Simulation summary

## Co3Mn [P4/mmm], under biaxial strain of +2% in the (001) plane
DFT (PBE) results
volume: 11.7 Å^3/atom

## Al2Co [P-3m1], moments aligned ferromagnetically
DFT (PBE) results
heat of formation: -0.21 eV/atom